First-principles data

LaYO2I2 in Imma
functional: r2SCAN+rVV10
remark: doubtful
CBM effective mass: 1.21 m_0

Si3C in C2/m, B_C center, doped with 12.5% boron
functional: revPBE
DOS near E_F (about ±0.4 eV): 0.096 states/eV per atom

ordered In0.5Al0.25Ga0.25Te in P3m1
functional: rev-vdW-DF2
compression modulus: 23 GPa

ScGa2PO7 in Cm
functional: SevenNet-0 (machine-learned potential)
cell volume per atom: 12.2 Å3/atom

Zr2CuSe4 in I4_1/amd, V_Cu (q = 0) center, calculated in a cell of 28 atoms
functional: PBEsol
average outward breathing displacement of the defect's nearest neighbours: -0.052 Å
greatest distance moved by any host atom: 0.064 Å

TiTaAlC in P-3m1, In_Al center, substituted fraction x = 1/8
functional: PBEsol
unit-cell edge length a: 3.061 Å
unit-cell parameter c: 13.83 Å
avg. dopant–NN distance (12 neighbors): 2.984 Å
ΔV/V (per-atom volumes): 1.002 %

TaAsP in C2/m
functional: r²SCAN
unit-cell edge length a: 9.161 Å
b-axis length: 3.376 Å
unit-cell parameter c: 7.618 Å

MoSTe in P-3m1, Se_S center, substituted fraction x = 1/8
functional: MACE-MPA-0+D3(BJ) (machine-learned potential)
substitution energy: 0.26 eV

MoReS4 in Pmma, two-dimensional crystal, 1 monolayer
functional: PBE+D3(BJ)
formation energy per atom: -0.60 eV/atom

(0001) β-trisilicon tetranitride surface, d_slab = 5.8 Å
functional: PW91
ionization energy: 6.24 eV

ordered W0.5Mo0.5STe in P3m1
functional: PBE+D3(BJ)
unit-cell edge length a: 3.317 Å
unit-cell parameter c: 25.87 Å

CoNi2Al3 in P4/mmm, (110) surface, 6.0 Å film
functional: PBEsol
work function φ: 4.84 eV